{"formula": "the aqueous cleavage of the In-O bond of InF2(H2O)-OIn(OH)2(H2O) (a cluster model of In2O3) by acid hydrolysis with H3O⁺", "case": "3 further explicit waters, etchant at 1 mol/L, hydrolysis", "xc": "PBE0-D3(BJ)/SMD//B3LYP-D4", "remark": "this method missed its lab check; the metal has fewer neighbors than in many solids, so may react far more easily than its film; the metal may hold too few waters; ωB97M-V's barriers on metals are below measured ones; forms with a further bridge, which can be much lower, were left out", "ΔG‡(25 °C, largest rise from reactants or any earlier minimum) [kJ/mol]": 41.8}
{"formula": "lanthanum-doped cubic-phase SrTiO3 (Pm-3m) (La on 3.7% of Sr sites, 6.2×10²⁰ La atoms per cm³)", "case": "periodic charge-neutral doping, pristine r2SCAN lattice constants, SOC not included", "xc": "r2SCAN", "remark": "not checked against measurements; forms that distort the whole host were lower", "Fermi level relative to the conduction band minimum in the rigid-band model of the undoped host with the same number of electrons [eV]": 0.112, "D(E_F) for rigid bands of the pure host at matched electron density [per eV per cm³]": 9.3e+21}
{"formula": "Ru(DMPD)(EtCp)/O3 thermal ALD process for Ru on Ru(10-11)", "case": "doses: 10 Pa for 2 s then 100 Pa for 10 s, with 5 s purges, dmpd: 2,4-dimethylpentadienyl", "xc": "a mean-field microkinetic model on rev-vdW-DF2 (worse than guessing on published processes)", "remark": "this model missed its lab check; the model has no sink for the precursor's carbon, so any that stays limits growth; saturation is unsure, as dense layers rebuild the surface; rests on which adsorbates are assumed to crowd each other; the precursor may go on decomposing, so the real window may end far lower; the film may be impure", "ALD window lower temperature limit, 50–400 °C scan [°C]": 200}
{"formula": "O interstitial near the Si2N2O–Si(001) interface", "case": "0.6 Å on the Si side of interface 2, coordinated by 2 Si at charge 0 and by 2 Si at charge -2", "xc": "HSE06", "remark": "one site in one model; one charge is only metastable; its rebonding leaves an atom further out short of a bond; the defect moves or rebonds away from this site; this method missed its lab check", "E_t − E_v (-1/-2), a-Si2N2O [eV]": 1.58, "conduction band minimum of amorphous Si2N2O minus the (-1/-2) charge transition level [eV]": 3.43}
{"formula": "hexagonal HfB2", "sg": "P6/mmm", "case": "C interstitial migration, transition state (highest barrier) for (001) in-plane diffusion, C surrounded by 2 B, host B off its lattice positions", "xc": "r2SCAN", "closest C-B contact [angstrom]": 1.40, "C–vacancy distance (vacancy on the nearest ideal B site) [angstrom]": 0.78, "jump length λ of the carbon atom [angstrom]": 1.03}
{"formula": "AlN", "case": "O–Ti complex (O_N–Ti_Al), charge -1, spin 3/2, about C1 symmetry, nucleus: Ti with 3 N at 2.06 to 2.21 Å and 1 O at 2.16 Å, part of the defect and with the most spin", "xc": "DD-PBE0 on HSE06 geometries", "remark": "not checked against measurements", "quadrupole coupling constant eQV_zz/h for titanium-47 [MHz]": -26.4}
{"formula": "bare tetragonal SrTiO3(001), SrO-ended", "case": "ordered monolayer of the sulfonic acid C6H6O3S (R-SO3H → RSO3* + H*, R = phenyl, H* on a surface anion), Γ = 3.3 molecules nm⁻², 1/cell", "xc": "rev-vdW-DF2", "number of adsorbate–surface bonds averaged over the molecules [per molecule]": 5, "mean bond length between adsorbate O and surface Sr [angstrom]": 2.82}
{"formula": "α-quartz GeO2", "sg": "P3_121", "case": "N–N complex (N_O–N_O), charge -1, spin 1/2, about C1 symmetry, nucleus: N with 2 Ge at 1.75 Å, part of the defect, 2.83 Å from the atom with the most spin", "xc": "r²SCAN on HSE06 geometries", "remark": "this charge is never the stable one", "C_Q(¹⁴N) [MHz]": -3.67, "Voronoi atomic spin population ρ [electrons]": 0.117}